Computed values

Within harmonic transition-state theory on rev-vdW-DF2, *BH3 → *BH2 + *H on Mo(321) predosed with fluorine to 10.8 atoms nm⁻² (surface cell area 1.11 nm²) (remark: this method missed its lab check on clean surfaces' barriers; the layer rearranges into a higher form than its reference, and a lower one may exist) is found to have a log10(kf/s⁻¹) at 200 °C of 11.0, a log10(kf/s⁻¹) at 300 °C of 11.4 and a log10(kf/s⁻¹) at 400 °C of 11.7.

Within harmonic transition-state theory on RPBE//rev-vdW-DF2, the reaction of adsorbed hfac with adsorbed HCOOH to give adsorbed Hhfac and adsorbed HCOO on Rh(100) (Hhfac: hexafluoroacetylacetone (enol), hfac: hexafluoroacetylacetonate) (remark: a lower minimum lies just before the saddle) is found to have a common logarithm of the rate constant of the forward reaction in s⁻¹ per site, at 200 °C and unit coverages of 11.2, a common logarithm of the rate constant of the forward reaction in s⁻¹ per site, at 300 °C and unit coverages of 11.3 and a common logarithm of the rate constant of the forward reaction in s⁻¹ per site, at 400 °C and unit coverages of 11.3.

the reaction Ir(chd)* → Ir(cyclo[CH2CHCHCHCHCH])* + H* on Ir(100) (chd: 1,3-cyclohexadiene) was studied in harmonic transition-state theory on optB88-vdW//rev-vdW-DF2 (remark: the same calculation in rev-vdW-DF2 missed its lab check on barriers), where its log10(kf/s⁻¹) at 200 °C equals 7.4, its log10(kf/s⁻¹) at 300 °C equals 8.1, its log10(kf/s⁻¹) at 400 °C equals 8.7 and its log10 of the backward rate constant in site⁻¹ s⁻¹ at 300 °C and unit coverages equals 4.4.

Within harmonic transition-state theory on r²SCAN+rVV10//rev-vdW-DF2, the reaction Ru(C2H5)Cp(CO)2* → Ru(C2H5)Cp(CO)* + CO* on Ru(10-15) precovered with 8.9 CO per nm² (surface cell area 1.69 nm²) (remark: the same calculation in rev-vdW-DF2 missed its lab check on clean surfaces' barriers; may be too fast, as any rise to the separated fragments isn't counted) is found to have a log10(kf/s⁻¹) at 200 °C of 4.9, a log10(kf/s⁻¹) at 300 °C of 6.3 and a log10(kf/s⁻¹) at 400 °C of 7.3.